compound	symmetry	case	experiment	method	remark	result
BaSc4O6	Cmcm	-	-	r2SCAN meta-GGA	-	reflection dip wavelength λ_dip 470 nm; R_min at the reflectivity dip 4 %
ZrBi₂SrO₆	R3, #146	-	-	r2SCAN meta-GGA	elastically unstable	D_calc 7.25 g/cm3
Sr2NiPdN	P4/mmm	-	-	r2SCAN meta-GGA	-	absorption cross section per particle volume (C_abs/V) for a small sphere immersed in water, 400 to 700 nm 23 μm²/μm³; absorption cross section per particle volume (C_abs/V) for a small sphere immersed in water, 700 to 1350 nm 4.7 μm²/μm³
CuPt₂Mg₈	C2/m, #12	-	-	r2SCAN meta-GGA	-	heat of formation -0.43 eV/atom
V₂NdRb₃O₈	P3̄m1, #164	-	-	r2SCAN meta-GGA	-	cell volume per atom 18.2 Å^3/atom
Mg14MnVO16	P4/mmm	-	-	r2SCAN+U	-	convex hull distance ΔE_hull 20 meV/atom; D_calc 3.84 g/cm3
In₃Sr₂Ge	Pmm2, #25	-	-	r2SCAN meta-GGA	-	reflectance (λ = 450 nm) 46 %; reflectance (λ = 550 nm) 52 %; reflectance (λ = 633 nm) 46 %; reflectance (λ = 650 nm) 45 %
C12H7FeNO3S3	P21	57Fe Mössbauer spectrum	-	r2SCAN+rVV10	-	isomer shift (IS) at the Fe site relative to α-Fe -0.23 mm/s; QS(Fe) 1.17 mm/s; EFG tensor eigenvalue V_zz for Fe 6.78 ×10²¹ V/m²; EFG asymmetry parameter η at the Fe site 0.47
C₄H₈Br₄STe	P1̄, #2	-	-	r2SCAN+rVV10	-	EFG tensor eigenvalue V_zz for Te 7.65 ×10²¹ V/m²; EFG asymmetry parameter η at the Te site 0.84; EFG tensor eigenvalue V_zz for S -15.1 ×10²¹ V/m²; EFG asymmetry parameter η at the S site 0.90; absolute value of eQV_zz/h at the sulfur nucleus 25.3 MHz; highest S NQR frequency 14.3 MHz
Cu2ZnSiSe4	Pmn21	-	smallest direct gap = 2.35 eV (wurtz-stannite, 300 K), band gap = 2.15 eV (wurtz-stannite, indirect, E perpendicular to c, extrapolated to 0 K)	HSE06 hybrid DFT	-	calculated minimum direct energy gap 1.68 eV; calculated band gap in the presence of spin-orbit coupling 1.66 eV
NbLuN₂	P6₃/mmc, #194	-	-	r2SCAN meta-GGA	-	shortest Nb–N distance 2.25 Å; shortest Lu–N distance 2.29 Å
GaAgCu	C2/m, #12	-	-	r2SCAN meta-GGA	-	cell volume per atom 15.0 Å^3/atom